| Formula | Symmetry | Case | Theory | Remark | Energy of substitution [eV] |
|---|---|---|---|---|---|
| V3Te | Pm-3n | Cr substituting for V, 1 in 24 | GGA-PBEsol | - | 0.63 |
| Y2Sc4Sn3O2 | I4/mmm | Ge substituting for Sn (8-fold site), 1 in 9 | optPBE-vdW | doubtful: it includes the strain energy of another functional's geometry | -0.55 |
| Ruddlesden–Popper Sr3Ti2O7 | I4/mmm | Se substituting for O (site 1 of 3), 1 in 28 | MACE-MPA-0 (machine-learned potential) | - | 4.91 |
| Sr2HfSnO6 | P21/c | Zr substituting for Hf, 1 in 4 | r²SCAN+rVV10 | - | 0.26 |